O vacancy with added H near the amorphous ZrO2/amorphous Al2O3 interface, at a depth of 0.6 Å in amorphous ZrO2 from interface 1 by DFT-r2SCAN (remark: one site in one model; not checked against measurements) => E_B, positive when bound, relative to interstitial H 5.8 Å deep in amorphous ZrO2, E_F = E_CBM of amorphous ZrO2 0.04 eV